Calculated properties

Formula	Case	Functional	Remark	Result
solid Fe(C5H6ClO2)3 (C5H6ClO2 has SMILES CC(=O)C(Cl)=C(C)[O-])	molecular crystal, space group C2/c, 2 formula units per primitive cell	PBE0-D4//rev-vdW-DF2	the same calculation in rev-vdW-DF2 missed its lab check on differences between like compounds	static sublimation energy (no vibrations) 137.1 kJ/mol; sublimation enthalpy at 298 K (estimated as the static energy minus 2RT) 132.2 kJ/mol; D4 dispersion part of the static sublimation energy 150.4 kJ/mol
solid Fe(C5H7O3)3 (C5H7O3 has SMILES COC(=O)C=C(C)[O-])	molecular crystal, sp. gr. P$\bar{1}$, Z(primitive) = 2, assumed isotypic with the Al analogue	r2SCAN-D4//rev-vdW-DF2	the same calculation in rev-vdW-DF2 missed its lab check on differences between like compounds	static sublimation energy (no vibrations) 133.0 kJ/mol; sublimation enthalpy at 298 K 128.4 kJ/mol; D4 dispersion part of the static sublimation energy 76.0 kJ/mol
solid Tl(C12H28NP2S2) (C12H28NP2S2 has SMILES CC(C)P(=S)(N=P([S-])(C(C)C)C(C)C)C(C)C)	molecular crystal, space group P-1, 2 formula units per primitive cell	r2SCAN-D4//rev-vdW-DF2	the same calculation in rev-vdW-DF2 missed its lab check on differences between like compounds	static sublimation energy (no vibrations) 139.3 kJ/mol; sublimation enthalpy at 298 K 135.9 kJ/mol; D4 dispersion part of the static sublimation energy 83.2 kJ/mol
solid Ta(C5Me5)2H3	crystalline molecular solid, P21/c symmetry, primitive-cell Z = 8	rev-vdW-DF2	this method missed its lab check on differences between like compounds; this functional's sublimation energies depend on the pseudopotentials	static sublimation energy (no vibrations) 123.3 kJ/mol; sublimation enthalpy at 298 K (estimated as the static energy minus 2RT) 118.3 kJ/mol; energy to separate the crystal into unrelaxed molecules 128.0 kJ/mol; energy change of a free molecule on relaxing from its shape in the crystal -4.7 kJ/mol
solid Ti(C9H15N2)(C5H5)Cl2 (C9H15N2 has SMILES CC(C)c1cc(C(C)C)[n-]n1)	molecular crystal, space group P21/c, 12 formula units per primitive cell	PBE0-D4//rev-vdW-DF2	the same calculation in rev-vdW-DF2 missed its lab check on differences between like compounds	static sublimation energy (no vibrations) 113.0 kJ/mol; sublimation enthalpy at 298 K (estimated as the static energy minus 2RT) 108.0 kJ/mol; D4 dispersion part of the static sublimation energy 112.4 kJ/mol
solid CB4F6O (SMILES [O+]#C[B-](B(F)F)(B(F)F)B(F)F)	crystalline molecular solid, P21/c symmetry, primitive-cell Z = 8	r2SCAN+rVV10//rev-vdW-DF2	the same calculation in rev-vdW-DF2 missed its lab check on differences between like compounds	static sublimation energy (no vibrations) 88.2 kJ/mol; sublimation enthalpy at 298 K 83.6 kJ/mol
solid Sc(C17H29)(C8H8)	molecular crystal, space group P21/c, 4 formula units per primitive cell, hypothetical packing copied from the Y analogue	PBE0-D4//rev-vdW-DF2	the same calculation in rev-vdW-DF2 missed its lab check on differences between like compounds	static sublimation energy (no vibrations) 105.9 kJ/mol; sublimation enthalpy at 298 K (estimated as the static energy minus 2RT) 101.0 kJ/mol; D4 dispersion part of the static sublimation energy 130.6 kJ/mol
solid Ga(C9H15N2)2(Me) (C9H15N2 has SMILES CC(C)(C)NCc1ccc[n-]1)	molecular crystal, space group P21/c, 8 formula units per primitive cell, hypothetical packing copied from the Al analogue	rev-vdW-DF2	this method missed its lab check on differences between like compounds; this functional's sublimation energies depend on the pseudopotentials	static sublimation energy (no vibrations) 135.2 kJ/mol; sublimation enthalpy at 298 K (estimated as the static energy minus 2RT) 130.2 kJ/mol; energy to separate the crystal into unrelaxed molecules 140.6 kJ/mol; energy change of a free molecule on relaxing from its shape in the crystal -5.4 kJ/mol
solid Cu3(C11H24N3)2(NMe2) (C11H24N3 has SMILES CN(C)C(=NC(C)(C)C)[N-]C(C)(C)C)	crystalline molecular solid, P21/c symmetry, primitive-cell Z = 4	r2SCAN-D4//rev-vdW-DF2	the same calculation in rev-vdW-DF2 missed its lab check on differences between like compounds	static sublimation energy (no vibrations) 133.0 kJ/mol; sublimation enthalpy at 298 K (estimated as the static energy minus 2RT) 128.1 kJ/mol; D4 dispersion part of the static sublimation energy 103.0 kJ/mol
solid Fe(C7H8BO2)(C5H5) (C7H8BO2 has SMILES c1cc[c-](B2OCCO2)c1)	molecular crystal structure, sp. gr. P212121, primitive cell containing 4 f.u.	PBE0-D4//rev-vdW-DF2	the same calculation in rev-vdW-DF2 missed its lab check on differences between like compounds	static sublimation energy (no vibrations) 101.1 kJ/mol; sublimation enthalpy at 298 K 95.0 kJ/mol; D4 dispersion part of the static sublimation energy 103.0 kJ/mol
solid Ti(C15H21N3Si)(NMe2)2 (C15H21N3Si has SMILES Cc1c(C)c(C)[c-]([Si](C)(C)[N-]c2ncccn2)c1C)	crystalline molecular solid, P21/c symmetry, primitive-cell Z = 8	PBE0-D4//rev-vdW-DF2	the same calculation in rev-vdW-DF2 missed its lab check on differences between like compounds	static sublimation energy (no vibrations) 115.5 kJ/mol; sublimation enthalpy at 298 K (estimated as the static energy minus 2RT) 110.6 kJ/mol; D4 dispersion part of the static sublimation energy 137.6 kJ/mol
volatilization of 2 formula units of crystalline BiBr$_3$ as one Bi$_2$Br$_6$ molecule	layer lattice, sp. gr. C2/m, primitive-cell Z = 2	r2SCAN-D4//rev-vdW-DF2	the same calculation in rev-vdW-DF2 missed its lab check on differences between like compounds	static sublimation energy (no vibrations) 199.4 kJ/mol; sublimation enthalpy at 298 K 194.6 kJ/mol